First-principles data

Task: estimate the r²SCAN + spin-orbit coupling result for conduction-band electrons in Cs2CO3 (Pnma, no. 62).
Answer: absolute Seebeck coefficient S(T = 900 K) at doping level N = 1e+18 cm⁻³ -568 μV/K, absolute Seebeck coefficient S(T = 900 K) at doping level N = 1e+19 cm⁻³ -371 μV/K and absolute Seebeck coefficient S(T = 900 K) at doping level N = 1e+20 cm⁻³ -184 μV/K

Task: estimate the r2SCAN result for Mg4B6O12S (I-43m, no. 217) (remark: signs depend on the cell's orientation).
Answer: bare electronic contribution to r41 -0.46 pm/V